Computed values

[LDA] MgS [R3m, rhombohedral]: relative energy E_rel (reference: P42/mnm structure) = -36.86 meV atom⁻¹